First-principles data

At the DFT (r2SCAN) level, Pd₈Cu₂In [C2/m] shows an absorption cross section per particle volume (C_abs/V) for a small sphere immersed in water, 400 to 700 nm of 18 μm²/μm³ and an absorption cross section per particle volume (C_abs/V) for a small sphere immersed in water, 700 to 1350 nm of 4.0 μm²/μm³.
According to DFT (r2SCAN), SrZn3 [Pnma] has a L* (CIELAB colour) of 85, an a* coordinate in CIELAB color space of -1, a b* value of 5 and a chroma in the CIE L*a*b* colour space of 5.
According to DFT (r2SCAN), Na₃Pb₂US₆ [C2/m] has an average Bader volume of Na of 9.8 Å^3, an average Bader volume of Pb of 24.4 Å^3, an average Bader volume of U of 18.6 Å^3 and an average Bader volume of S of 32.6 Å^3.
According to r²SCAN+rVV10, BiHgI [C2/m] has a volume of 35.8 Å^3/atom.
At the DFT (r2SCAN) level, BaCu2S2 [I4/mmm] shows an electron eff. mass (ab plane) of 0.23 mₑ and an electron effective mass along c of 2.9 mₑ.
At the DFT (r2SCAN) level, La4Ag3 [I4/mmm] shows a La 5d partial density of states at the Fermi level per eV per La atom of 1.00, a La 4f partial density of states at the Fermi level per eV per La atom of 0.12 and an Ag 4d partial density of states at the Fermi level per eV per Ag atom of 0.046.
At the r²SCAN+rVV10 level, La₆SbAs₂Se₃ [C2/m] shows a resistivity–mean free path product along the worst axis of 26.5 ×10⁻¹⁶ Ω m².
At the DFT (r2SCAN) level, LiMg₂Ir [Fm3̄m] shows a density of states at the Fermi level with spin-orbit coupling of 0.33 per eV per atom and an E_coh with spin-orbit coupling of 3.18 eV per atom.
At the r²SCAN+U level, CuMn₂O₄ [Imma] shows an elastic modulus c44 of 65.9 GPa, an elastic modulus c55 of 78.6 GPa and an elastic modulus c66 of 32.7 GPa.
According to DFT (r2SCAN), La₂Rh₂Zn₃ [C2/m] has a mean net atomic charge of La from Bader analysis of 1.36 e, a mean net atomic charge of Rh from Bader analysis of -1.11 e and a mean net atomic charge of Zn from Bader analysis of -0.17 e.
According to DFT (r2SCAN), LaPt₃Ge₂ [C2/m] has a mean net atomic charge of La from Bader analysis of 1.67 e, a mean net atomic charge of Pt from Bader analysis of -0.78 e and a mean net atomic charge of Ge from Bader analysis of 0.33 e.
According to DFT (r2SCAN), Sc₅Hf₅Ge₆ [Amm2] has a plasma frequency ω_p of 1.92 eV, an rms band velocity at the Fermi level of 2.74 ×10⁵ m/s, a ρλ of 38.2 ×10⁻¹⁶ Ω m², a min. plasma freq. of 1.81 eV, an ω_p,max of 2.08 eV and a product of resistivity and electron mean free path along the most favourable axis of 36.3 ×10⁻¹⁶ Ω m².
At the DFT (r2SCAN) level, YPtGe [P-6m2] shows a zz component of the Y electric-field-gradient tensor in its principal axis system of 0.02 ×10²¹ V/m², a zz component of the Ge electric-field-gradient tensor in its principal axis system of 10.9 ×10²¹ V/m², a (V_xx − V_yy)/V_zz at the Ge site of 0.00, a Ge quadrupolar coupling magnitude of 51.6 MHz and a highest-frequency Ge NQR line of 8.61 MHz.
At the r²SCAN+rVV10 level, Rb₂SrZrSe₄ [P2/m] shows an E above hull of 37 meV per atom, a cohesive energy of 4.30 eV per atom and a mass density of 4.52 g/cm3.
At the DFT (r2SCAN) level, Sc2RuAl3 [P63/mmc] shows a shear modulus of 74.6 GPa, an elastic modulus of 186 GPa, a ν of 0.24, a mass density of 4.38 g/cm3, an incompressibility K of 121 GPa and an elastic anisotropy index Aᵁ of 0.16.
According to DFT (r2SCAN), Pd₃Hg [I4/mmm] has a d_NN(Pd–Hg) of 2.83 angstrom and a closest Pd–Pd contact distance of 2.83 angstrom.